{"compound": "ordered InAl0.5Ga0.5Se3", "space_group": "R3m", "system": "superlattice period 1 + 1", "method": "rev-vdW-DF2", "electron band mass [m_0]": 0.10}
{"compound": "Pt10InPb intermetallic", "space_group": "Pmmm", "method": "MACE-MPA-0 (machine-learned potential)", "volume [Å^3/atom]": 16.6}
{"compound": "SrPt2Sb2", "space_group": "P4/nmm", "method": "DFT (r2SCAN)", "enthalpy of formation [eV atom⁻¹]": -0.86}
{"compound": "gold tin antimonide AuSn4Sb", "space_group": "R-3m", "method": "PET-OMat-S (machine-learned potential)", "C44 [GPa]": 2.90, "Γ-point frequency of the computational cell's topmost phonon branch [cm^-1]": 122.2, "ν (Hill average)": 0.457, "speed of sound (longitudinal, polycrystalline) [km s⁻¹]": 2.473, "S-wave velocity of the polycrystalline material [km s⁻¹]": 0.696, "Debye temperature Θ_D from the average sound velocity [K]": 76.95}